Calculated properties

Calculations on Ba3Cu8Se6Te2Tl [P4/mmm, no. 123] with r2SCAN yield a net magnetic moment μ of 0.00 μ_B/atom.